DFT results

formula & case & theory & remark & result \\
\hline
gaseous In(C5Me5)Me & name: methyl(pentamethylcyclopentadienyl)indium & r2SCAN-D4//ωB97X-D3(BJ) & not checked against measurements; a structure keeps a stray imaginary mode & adiabatic electron affinity (the anion is rearranged) 1.53 eV; anion vertical detachment energy (the anion is rearranged) 2.08 eV \\
gaseous Ru(C6H6)(C4H6) & name: (benzene)(butadiene)ruthenium & r2SCAN-D4//ωB97X-D3(BJ) & not checked against measurements; the ion is at best metastable & adiabatic electron affinity -0.42 eV; anion vertical detachment energy 0.32 eV \\
gaseous NH2OH & name: hydroxylamine & ωB97M-V//ωB97X-D3(BJ) & not checked against measurements; the ion is at best metastable & adiabatic electron affinity (the anion is in loosely held pieces) -0.16 eV; anion vertical detachment energy (the anion is in loosely held pieces) 2.67 eV \\
gaseous S2F10 & name: disulfur decafluoride & PBE0-D3(BJ)//ωB97X-D3(BJ) & this method's mean absolute error is over its lab check's limit & adiabatic electron affinity 3.31 eV \\
gaseous WF4(OtBu) & name: (tert-butoxo)tetrafluorotungsten & ωB97M-V//ωB97X-D3(BJ) & not checked against measurements & adiabatic electron affinity 1.78 eV \\
gaseous SiHCl2I & name: dichloroiodosilane & ωB97M-V//ωB97X-D3(BJ) & not checked against measurements & adiabatic electron affinity 0.93 eV; anion vertical detachment energy 2.62 eV \\
gaseous MoCl2(NCMe) & name: (acetonitrile)dichloromolybdenum & B2GP-PLYP-D3(BJ)//ωB97X-D3(BJ) & not checked against measurements; a ground state's spin is unsure & adiabatic electron affinity 1.62 eV; anion vertical detachment energy 2.33 eV \\
gaseous PhNO2 & name: nitrobenzene & PBE0-D3(BJ)//ωB97X-D3(BJ) & this method's mean absolute error is over its lab check's limit & adiabatic electron affinity 1.15 eV \\